The (N$_{O}$ + Na$_{Mg}$) complex in periclase (MgO) (charge +1, spin 1/2, about Cs symmetry, nucleus: Mg with 5 O at 1.93 to 2.15 Å and 1 N at 1.97 Å, 1.97 Å from the atom with the most spin) was studied in PBEsol on HSE06 geometries (remark: this charge is never the stable one; the isotropic part lacks core polarization), where its isotropic HFCC of magnesium-25 equals 2.29 MHz and its ²⁵Mg axial hyperfine parameter b (A∥ = a + 2b) equals -0.27 MHz.